{"compound": "Mn diffusion along the Σ9 (111)/(-1-15)[1-10] asymmetric tilt grain boundary in fcc Cu", "method": "RPBE", "remark": "the same calculation in r2SCAN missed its lab check", "energy of substitutional Mn above the most favourable Mn configuration there [eV]": 0.00}